crystal	space group	theory	remark	result
Li2TiO3	Immm	PBE	-	energy relative to the C2/c order 21.00 meV/atom
baddeleyite-type titanium(IV) oxide	P2$_1$/c, monoclinic	PBEsol	-	mean distance from the Ti site to its 7 nearest neighbours 2.018 Å
SnGaAg	I4mm, tetragonal	PBE	doubtful	density of states within about 0.2 eV of the Fermi level 0.393 states/eV per atom; mean Fermi velocity 11.69 10⁵ m/s
ordered AlSb$_{0.5}$As$_{0.5}$	P$\bar{4}$m2, tetragonal	PBEsol	-	lowest optical phonon at the zone centre (negative if imaginary) 73.58 cm⁻¹